Calculated properties

[DFT (r2SCAN)] Rb2SnO2 [P212121]: modulus of rigidity = 14.4 GPa, Young's modulus of elasticity = 34.8 GPa, Poisson's coefficient ν = 0.20, crystal density = 4.37 g/cm^3, bulk modulus −V(∂P/∂V) = 19.5 GPa, universal anisotropy index A^U = 0.37
[r²SCAN+rVV10] SrPdBi3 [Pmn21]: modulus of rigidity = 10.7 GPa, Young's modulus of elasticity = 30.2 GPa, Poisson's coefficient ν = 0.41, crystal density = 9.21 g/cm^3, bulk modulus −V(∂P/∂V) = 56.4 GPa, universal anisotropy index A^U = 1.0